crystal; system; theory; remark; soft-mode frequency along a [cm-1]; soft-mode frequency along b [cm-1]; soft-mode frequency along c [cm-1]; soft-mode share of the ionic permittivity along a; soft-mode share of the ionic permittivity along b; soft-mode share of the ionic permittivity along c
TiO2:Si (rutile, 3 Si_Ti in 8 f.u.); one quasi-random cell, stress-free, space group P-1, the ideal rutile cell's axes a ≤ b; r2SCAN+rVV10; "this method missed its lab check; functionals give different space groups; undoped rutile TiO2 comes out much too soft"; 106; 106; 202; 0.35; 0.47; 0.11